DFT results

[r²SCAN] La2NiPd3Sb4 (space group P-4m2): field gradient Vzz (La) = 1.90 ×10²¹ V/m², field gradient's asymmetry (La) = 0.28, quadrupole coupling size (La) = 9.45 MHz, highest NQR line (La) = 2.01 MHz, field gradient Vzz (Ni) = -0.43 ×10²¹ V/m², field gradient's asymmetry (Ni) = 0.00
[r2SCAN+rVV10] C12H12Br2N8 (space group C2/c): field gradient Vzz (Br) = 72.4 ×10²¹ V/m², field gradient's asymmetry (Br) = 0.03, quadrupole coupling size (Br) = 540 MHz, highest NQR line (Br) = 270 MHz
[r2SCAN+rVV10] Ba₂SrTe₇Th (space group Imm2, No. 44): field gradient Vzz (Ba) = 2.75 ×10²¹ V/m², field gradient's asymmetry (Ba) = 0.48, quadrupole coupling size (Ba) = 15.7 MHz, highest NQR line (Ba) = 8.16 MHz, field gradient Vzz (Sr) = 0.89 ×10²¹ V/m², field gradient's asymmetry (Sr) = 0.87
[r²SCAN] LaRuSi₃ (space group I4mm, No. 107): field gradient Vzz (La) = 2.45 ×10²¹ V/m², field gradient's asymmetry (La) = 0.00, quadrupole coupling size (La) = 12.2 MHz, highest NQR line (La) = 2.62 MHz, field gradient Vzz (Ru) = -2.60 ×10²¹ V/m², field gradient's asymmetry (Ru) = 0.00
[r2SCAN+rVV10] CdPSbSr₂ (space group Cmc2₁, No. 36): field gradient Vzz (P) = -5.88 ×10²¹ V/m², field gradient's asymmetry (P) = 0.69
[r²SCAN] Mg₃ScZn₄ (space group I4/mmm, No. 139): field gradient Vzz (Sc) = -0.58 ×10²¹ V/m², field gradient's asymmetry (Sc) = 0.00, quadrupole coupling size (Sc) = 3.07 MHz, highest NQR line (Sc) = 0.659 MHz, field gradient Vzz (Zn) = -1.38 ×10²¹ V/m², field gradient's asymmetry (Zn) = 0.12
[r²SCAN] Au₂CaZn₅ (space group Immm, No. 71): field gradient Vzz (Ca) = 2.77 ×10²¹ V/m², field gradient's asymmetry (Ca) = 0.09, quadrupole coupling size (Ca) = 2.73 MHz, highest NQR line (Ca) = 0.585 MHz
[r2SCAN+rVV10] CsCdAuS2 (space group Cmme): field gradient Vzz (S) = 4.30 ×10²¹ V/m², field gradient's asymmetry (S) = 0.52, quadrupole coupling size (S) = 7.22 MHz, highest NQR line (S) = 3.77 MHz